Computed values

According to LAK on r2SCAN geometries, the O atom (of those within 4 Å) whose 1s level changes most at interstitial H (charge -1) in amorphous In-Ga-Zn-O (In:Ga:Zn = 1:3:6) (remark: such values missed their lab check; a learned potential made the glass; some sites include a lasting rearrangement of the glass; most sites probably have a lower form) has a mean magnitude of the ¹⁷O quadrupolar coupling constant C_Q over 16 sites of 3.59 MHz, a smallest absolute ¹⁷O quadrupole coupling constant C_Q among 16 sites of 2.16 MHz, an upper end of the range of ¹⁷O C_Q magnitudes across 16 sites of 5.21 MHz, a variability (1 SD) in the magnitude of the ¹⁷O QCC (C_Q) across 16 sites of 0.96 MHz, an average magnitude of C_Q = e²qQ/h for ¹⁷O over the 3 sites with a bonding environment of 2 Ga and 1 Zn of 4.47 MHz and an average magnitude of C_Q = e²qQ/h for ¹⁷O over the 5 sites with a bonding environment of 1 Ga and 2 Zn of 3.64 MHz.
At the HSE06 on r2SCAN geometries level, a hydroxyl's O at interstitial H (charge +1) in a-InGaO (In:Ga = 1:5) (remark: such values missed their lab check; a learned potential made the glass; some sites include a lasting rearrangement of the glass) shows a mean magnitude of the ¹⁷O quadrupolar coupling constant C_Q over 8 sites of 6.35 MHz, a smallest absolute ¹⁷O quadrupole coupling constant C_Q among 8 sites of 5.00 MHz, an upper end of the range of ¹⁷O C_Q magnitudes across 8 sites of 7.62 MHz, a variability (1 SD) in the magnitude of the ¹⁷O QCC (C_Q) across 8 sites of 1.05 MHz, a size of the quadrupole coupling C_Q of ¹⁷O (mean over the 4 sites where it's bonded to 2 Ga) of 6.85 MHz and an average magnitude of C_Q = e²qQ/h for ¹⁷O over the 3 sites with a bonding environment of 1 In and 1 Ga of 6.04 MHz.
At the LAK on r2SCAN geometries level, a hydroxyl's O at interstitial H (charge -1; with two electrons trapped on metals) in amorphous In-Ga-Zn-O (In:Ga:Zn = 10:1:1) (remark: such values missed their lab check; a learned potential made the glass; most sites may ionize in a larger cell; some sites aren't minima in HSE06; most sites include a lasting rearrangement of the glass; most sites are probably less stable than at charge +1) shows a mean magnitude of the ¹⁷O quadrupolar coupling constant C_Q over 17 sites of 6.06 MHz, a smallest absolute ¹⁷O quadrupole coupling constant C_Q among 17 sites of 5.06 MHz, an upper end of the range of ¹⁷O C_Q magnitudes across 17 sites of 7.35 MHz, a variability (1 SD) in the magnitude of the ¹⁷O QCC (C_Q) across 17 sites of 0.68 MHz, a size of the quadrupole coupling C_Q of ¹⁷O (mean over the 4 sites where it's bonded to 2 In) of 6.10 MHz and an average magnitude of C_Q = e²qQ/h for ¹⁷O over the 3 sites with a bonding environment of 2 In and 1 Zn of 5.90 MHz.
According to r²SCAN, the O atom (of those within 4 Å) whose 1s level changes most at an O vacancy (charge +2) in amorphous InGaZnO₄ with a low mass density of 5.24 g cm⁻³ (remark: such values missed their lab check; a learned potential made the glass; some sites aren't minima in HSE06; most sites include a lasting rearrangement of the glass) has an average magnitude of C_Q = e²qQ/h for ¹⁷O over the 3 sites with a bonding environment of 2 In and 1 Zn of 4.17 MHz, an average magnitude of C_Q = e²qQ/h for ¹⁷O over the 3 sites with a bonding environment of 2 In and 2 Zn of 2.70 MHz and a size of the quadrupole coupling C_Q of ¹⁷O (mean over the 5 sites where it's bonded to 1 In, 1 Ga and 1 Zn) of 5.91 MHz.